Computed values

Crystal  Symmetry  Case  Method  Remark  Result
gaseous GeH2(NMe2)2  -  name: bis(dimethylamino)germane  G0W0@ωB97X-D3(BJ)//ωB97X-D3(BJ)  -  binding energy of the occupied level numbered 1 from the HOMO, degenerate sets counted once 8.4 eV; binding energy of the occupied level numbered 2 from the HOMO, degenerate sets counted once 8.6 eV; binding energy of the occupied level numbered 3 from the HOMO, degenerate sets counted once 11.6 eV; binding energy of the occupied level numbered 4 from the HOMO, degenerate sets counted once 12.1 eV; binding energy of the occupied level numbered 5 from the HOMO, degenerate sets counted once 12.1 eV; binding energy of the occupied level numbered 6 from the HOMO, degenerate sets counted once 13.0 eV
an intermediate of the gas-phase ligand exchange Ta(CH3)F4 + Al(CH3)3 → Ta(CH3)2F3 + Al(CH3)2F  -  singlet, with both the old and the new bonds  ωB97M-V//ωB97X-D3(BJ)  not checked against measurements  relative enthalpy at 298 K (vs. separated reactants) -86.6 kJ/mol
bixbyite In2O3  Ia-3  Sn on In's site next to interstitial O, charge +1, C1 symmetry  PBEsol at r2SCAN's lattice  -  bond length r(O–O) in the defect center 1.473 Å
Sr adatom on a free-standing 1T-HfS₂ monolayer containing a single top-layer S vacancy  -  -  rev-vdW-DF2 on r2SCAN+rVV10 geometries  the same calculation in r2SCAN+rVV10 missed its lab check; the path didn't fully converge  saddle-point energy for permeation relative to the free atom -0.01 eV; saddle-point energy for permeation through the sheet, relative to an adatom on the pristine sheet 3.38 eV